DFT results

| Crystal | Space group | Functional | Result |
|---|---|---|---|
| AgYTe₂ | R3̄m | r2SCAN+rVV10 | hole mass (in the ab plane) 0.39 m_e; hole mass (along c) 0.71 m_e |
| C₁₄H₁₈ClNO₂ | P1̄ | r2SCAN+rVV10 | electrons per atom (filled shells, N 2p) 3.4; band centre from the valence band top (filled shells, N 2p) -3.60 eV; electrons per atom (filled shells, Cl 3p) 5.1; band centre from the valence band top (filled shells, Cl 3p) -3.51 eV |
| K₂SiS₄ | C2/m | r2SCAN+rVV10 | energy above hull 2 meV/atom; cohesive energy 3.83 eV/atom; density 2.15 g/cm³ |
| Ba2NiRhSi2 | P-4m2 | r2SCAN+rVV10 | magnetic moment 0.00 μB/atom |